DFT results

Crystal; Symmetry; System; Method; Calculated band gap [eV]; observed
CsNaLaRuO6; F-43m; -; BLYP; 0.00; -
MgSn₂Cl₆; #12; -; hybrid DFT (HSE06); 3.84; -
Co₄Al₂Si₃Ge; #8; at 15 GPa; optPBE-vdW; 0.00; -
Fr2AsOF5; I4mm; at 6 GPa; TASK; 5.13; -
ZrTiSe2Te2; P-3m1; -; LDA+SOC; 0.00; -
rh-In₂O₃; -; +0.75% shear strain between [0001] and [1-100]; hybrid DFT (HSE06); 2.75; unstrained In2O3 (corundum type, R-3c): band gap = 3.0 eV (approximate)
CaCN₂; #122; -; DFT-PBEsol; 3.64; -
Pb₂O₃; #148; -; r2SCANh; 2.08; -
Ag₃PO₄; #218; -0.8% uniaxial strain along [001]; DFT (r2SCAN); 0.57; -
K₂Au₂ZrTe₄; #21; C222 order with 100% unlike pairs; hybrid DFT (HSE06); 1.74; -
CdFeC₂O₆; #148; spins alternating (10-11) planes; hybrid DFT (HSE06); 3.39; -
GaAl₃P₂Sb₂; #8; +3% biaxial strain in the (001) plane; hybrid DFT (HSE06); 0.70; -